r²SCAN gives an O atom (bonded to 1 In and 2 Ga; 2.61 Å from the defect) at an O vacancy holding one H (charge -1; as H on metal; the missing O was bonded to 1 In, 2 Ga and 1 Zn; nearest metals Zn at 1.6 Å, Ga at 2.0 Å, Ga at 2.1 Å, In at 2.5 Å and Ga at 2.9 Å) in a-InGaZnO (In:Ga:Zn = 2:3:1) (remark: not checked against measurements; a learned potential made the glass; it may ionize in a larger cell; metals trap two of the electrons, and in HSE06 such forms are almost never as stable as charge +1; without the cell's charged background, about 0.2 eV higher per unit of positive charge; with the core hole its sign may differ) an O 1s XPS binding energy shift (initial-state approximation) referenced to the mean of all O sites in the defect-free film of 0.08 eV and an O 1s BE shift (initial state only, same atom, defective minus pristine) of -0.17 eV.